Within r2SCAN+rVV10, Hg2Te in P3m1, trigonal is found to have a formation energy of -0.05 eV per atom. MnBiO2F in Cm, monoclinic was studied in r2SCAN+rVV10, where its formation energy equals -1.93 eV per atom. SnCoCu2 in Fm-3m, cubic was studied in r2SCAN meta-GGA, where its formation energy equals 0.18 eV per atom. PdNiF4 in I41/a, tetragonal was studied in r2SCAN+U, where its formation energy equals -1.85 eV per atom. Al3C in P3, trigonal was studied in r2SCAN meta-GGA, where its formation energy equals -0.06 eV per atom. Within optB86b-vdW, SbTeS in C2/m, monoclinic is found to have a formation energy of -0.16 eV per atom. Within r2SCAN+rVV10, CuAgBaGeSe4 in I-4, tetragonal is found to have a formation energy of -0.82 eV per atom. Within r2SCAN meta-GGA, Na3BO3 (sodium orthoborate) in Cmcm, orthorhombic is found to have a formation energy of -2.10 eV per atom. Within r2SCAN+U, Cr2AgNa2O8 in C2/m, monoclinic is found to have a formation energy of -1.61 eV per atom. Ba2GeO3 in P21/c, monoclinic was studied in r2SCAN meta-GGA, where its formation energy equals -2.49 eV per atom. Within r2SCAN meta-GGA, NbTiAgO5 in P21/c, monoclinic is found to have a formation energy of -2.53 eV per atom. Within r2SCAN+rVV10, HfO(NO3)2 (hafnyl nitrate) in P21/m, monoclinic (without spin polarization) is found to have a formation energy of -1.25 eV per atom. InNi3Co2 in Cm, monoclinic was studied in r2SCAN meta-GGA, where its formation energy equals -0.05 eV per atom. CaC2 in P-1 was studied in r2SCAN meta-GGA, where its formation energy equals -0.14 eV per atom. When CaC2 (α) is measured, the formation enthalpy is -62.8 kJ/mol (298 K). Cu3As2 in P2/m, monoclinic was studied in r2SCAN+rVV10, where its formation energy equals 0.04 eV per atom. TaSnAlO6 in P-421m, tetragonal was studied in r2SCAN+rVV10, where its formation energy equals -2.79 eV per atom. Within r2SCAN+U, CaLaCoRuO6 in P21 is found to have a formation energy of -2.42 eV per atom. Within r2SCAN+U, NiLiSiO4 in Pnma, orthorhombic is found to have a formation energy of -2.14 eV per atom. Within r2SCAN meta-GGA, TaInO2 in Pm, monoclinic is found to have a formation energy of -2.11 eV per atom. AlGaInMnO6 in Pna21, orthorhombic was studied in r2SCAN meta-GGA, where its formation energy equals -2.29 eV per atom. NbSnBaN3 in Pna21, orthorhombic was studied in r2SCAN meta-GGA, where its formation energy equals -0.90 eV per atom. Within r2SCAN meta-GGA, AgMgSc in Pnma, orthorhombic is found to have a formation energy of -0.22 eV per atom. Cu15O20As2 in P1, triclinic was studied in r2SCAN meta-GGA, where its formation energy equals -0.82 eV per atom. Within r2SCAN+U, Ti3SiO6 in P212121, orthorhombic is found to have a formation energy of -3.01 eV per atom. Within r2SCAN meta-GGA, BaZnSbTe4 in Pnnm is found to have a formation energy of -0.79 eV per atom. Within r2SCAN+U+rVV10, Ti2BiO5 in P-1, triclinic is found to have a formation energy of -2.75 eV per atom. W3Ge2 in P21/m, monoclinic was studied in r2SCAN meta-GGA, where its formation energy equals 0.10 eV per atom. Within DFT (PBEsol), MnMoTi2 in Fm-3m, cubic is found to have a formation energy of -0.09 eV per atom. Within r2SCAN+rVV10, NbAuSbTe4 in C2/m, monoclinic is found to have a formation energy of -0.25 eV per atom. Within r2SCAN meta-GGA, SnGa3V in R-3m, rhombohedral is found to have a formation energy of -0.14 eV per atom. Within r2SCAN meta-GGA, Al8Pd4Fe3 in I4/mmm, tetragonal is found to have a formation energy of -0.58 eV per atom. TiSi2O5 in P-1, triclinic was studied in r2SCAN+U, where its formation energy equals -2.96 eV per atom.